{"compound": "K2PbO2", "space_group": "P-1, no. 2", "system": "F_O center (site 1 of 4), 1 of 16 replaced", "method": "DFT (r2SCAN)", "remark": "doubtful: the result may have an error that comes from the set-up or the analysis", "maximum local spin moment [μ_B]": 0.079}